Simulation summary

| crystal | case | functional | remark | result |
|---|---|---|---|---|
| stack of MoSe2, WSe2 and WSe2 (bottom to top) in AbA BcB CbC stacking | stacking listed bottom to top, anions in uppercase, layers strained to a common in-plane lattice constant | rev-vdW-DF2 | not checked against measurements | lattice parameter 3.297 Å; areal binding energy per interlayer interface 22.71 meV Å⁻²; Δφ (electrostatic potential in vacuum, above minus below) -13.0 mV; vertical electric polarisation P_2D (upwards taken as positive) -0.115 pC/m |
| a 5-layer stack of MoS2 in AbA CaC BcB CbC BcB stacking | sites lettered from the bottom, anions in capitals | rev-vdW-DF2 | not checked against measurements | lattice constant (fixed at the monolayer value) 3.163 Å; areal binding energy per interlayer interface 22.71 meV Å⁻²; Δφ (electrostatic potential in vacuum, above minus below) 126.1 mV; vertical electric polarisation P_2D (upwards taken as positive) 1.117 pC/m |
| 5-layer stack of BN in Ab Ca Ac Cb Bc stacking | stacking written from the bottom layer up, anion sites capitalized | r2SCAN+rVV10 | - | lattice constant (fixed at the monolayer value) 2.498 Å |
| parallel-stacked bilayer WSe$_{2}$ along the AbA BcB → AbA CaC sliding path | 1 GPa out-of-plane compression, bottom-to-top site notation, anions capitalized | r2SCAN+rVV10 | not checked against measurements | lattice constant (fixed at the monolayer value) 3.303 Å; electrostatic potential step change (top − bottom, in vacuum) 123.4 mV; reversible 2D polarisation P$_{⊥}$ (half the absolute change in perpendicular dipole moment per unit area) 0.546 pC/m; activation energy for interlayer sliding 20.39 meV per unit cell; sliding energy barrier per unit area 2.158 meV Å⁻²; peak interlayer shear stress τ$_{max}$ 568 MPa |
| 4-layer stack of InSe in AbbA BaaB AccA CaaC stacking | stacking written from the bottom layer up, anion sites capitalized | r2SCAN+rVV10 | - | lattice constant (fixed at the monolayer value) 4.005 Å |
| monolayer WS$_{2}$ sandwiched between two MoS$_{2}$ monolayers in the AbA BaB AbA configuration | stacking listed bottom to top, anions in uppercase, layers strained to a common in-plane lattice constant | LDA | not checked against measurements | lattice parameter 3.124 Å; Δφ (electrostatic potential in vacuum, above minus below) 0.0 mV; vertical electric polarisation P_2D (upwards taken as positive) 0.000 pC/m |
| a 5-layer stack of WS2 in AbA BcB AbA BcB CbC stacking | sites lettered from the bottom, anions in capitals | optB86b-vdW | not checked against measurements | lattice constant (fixed at the monolayer value) 3.168 Å; areal binding energy per interlayer interface 25.18 meV Å⁻²; Δφ (electrostatic potential in vacuum, above minus below) -57.5 mV; vertical electric polarisation P_2D (upwards taken as positive) -0.509 pC/m |
| 3-layer stack of α-In2Se3 (fourfold side down) in AbBcA BaAcB AbBcA stacking | stacking written from the bottom layer up, anion sites capitalized | LDA | not checked against measurements | lattice constant (fixed at the monolayer value) 3.982 Å |
| 3-layer stack of H-MoTe2 in AbA CaC AcA stacking | stacking written from the bottom layer up, anion sites capitalized | rev-vdW-DF2 | not checked against measurements | lattice constant (fixed at the monolayer value) 3.523 Å; areal binding energy per interlayer interface 23.36 meV Å⁻²; Δφ (electrostatic potential in vacuum, above minus below) 57.8 mV; vertical electric polarisation P_2D (upwards taken as positive) 0.512 pC/m |
| MoSe$_{2}$ (3 ML, layer sequence AbA BcB AbA) | stacking written from the bottom layer up, anion sites capitalized | rev-vdW-DF2 | not checked against measurements | lattice constant (fixed at the monolayer value) 3.294 Å; areal binding energy per interlayer interface 22.58 meV Å⁻²; Δφ (electrostatic potential in vacuum, above minus below) 0.0 mV; vertical electric polarisation P_2D (upwards taken as positive) 0.000 pC/m |